DFT results

A substitutional Sn impurity at the Sc site in Al7ScN8 [Cm] (an ordered alloy) was studied in r²SCAN (remark: this charge state isn't settled), where its Sn–N nearest-neighbour bond length for charge +1 equals 2.01 Å, its distance of the Sn atom from the lattice site, charge +1 equals 0.03 Å, its Sn–N nearest-neighbour bond length for charge 0 equals 2.09 Å, its distance of the Sn atom from the lattice site, charge 0 equals 0.15 Å, its Sn–N nearest-neighbour bond length for charge -1 equals 2.11 Å and its distance of the Sn atom from the lattice site, charge -1 equals 0.13 Å.